Simulation summary

DFT (LDA) predicts that Sr6Hg4SnGe3 (C2) (remark: doubtful: it includes the strain energy of another functional's geometry) has an E<sub>form</sub> of -0.6 eV atom⁻¹.
DFT (LDA) predicts that a 2D sheet of silicon monotelluride (Cmc2<sub>1</sub>, no. 36) (1-layer-thick film) has an E<sub>form</sub> of 0.1 eV atom⁻¹.
DFT (PBEsol) gives ordered Ba<sub>0.5</sub>Ca<sub>0.5</sub>Te<sub>2</sub> (P4/nbm, no. 125) an E<sub>form</sub> of -1.1 eV atom⁻¹.
r2SCAN+SOC predicts that Y<sub>3</sub>PdAl<sub>5</sub> (P-62m, no. 189) has an E<sub>form</sub> of -0.7 eV atom⁻¹.
hybrid DFT (HSE06) predicts that HgTl (Pm-3m, no. 221) (remark: doubtful: it includes the strain energy of another functional's geometry) has an E<sub>form</sub> of 0.0 eV atom⁻¹.
r2SCAN+rVV10 gives Ta<sub>3</sub>WMn<sub>2</sub> (P4/mmm, no. 123) an E<sub>form</sub> of -0.1 eV atom⁻¹.
rVV10 gives a 2D sheet of ZrSe<sub>2</sub>Br<sub>2</sub> (P-1, no. 2) (1-layer-thick film) an E<sub>form</sub> of -1.2 eV atom⁻¹.
DFT (PBEsol) predicts that Pd<sub>2</sub>Ni<sub>2</sub>AgIn<sub>5</sub> (P3m1, no. 156) has an E<sub>form</sub> of -0.3 eV atom⁻¹.